ordered Na0.5Li0.5H (P4/mmm, #123) / PBE (remark: doubtful) / mean electron mass 0.47 electron masses
Zr3Sn3N8 (R-3m, #166) / SCAN / mean electron mass 0.17 electron masses
Cs2SnPbCl3Br3 (Pm, #6) / LDA / mean electron mass 0.21 electron masses
HgInGaTe4 (I-4) / WC / mean electron mass 0.05 electron masses